SrCa2Zn4 (Immm), (001) slab by r2SCAN => vacuum work function 2.69 eV